Calculated properties

Calculations on FePd<sub>3</sub> [Imm2] with r2SCAN yield an imaginary part of the interband dielectric function at 0.5 eV of 69, an imaginary part of the interband dielectric function at 0.75 eV of 43, an imaginary part of the interband dielectric function at 1 eV of 38, an imaginary part of the interband dielectric function at 1.25 eV of 33, an imaginary part of the interband dielectric function at 1.5 eV of 32 and an imaginary part of the interband dielectric function at 2 eV of 24. With r2SCAN+rVV10, we obtain for C<sub>10</sub>H<sub>13</sub>Cl<sub>3</sub>S<sub>2</sub>Se [P-1] a V<sub>zz</sub>(Se) of -106 ×10²¹ V/m² and a η<sub>Q</sub>(Se) of 0.05.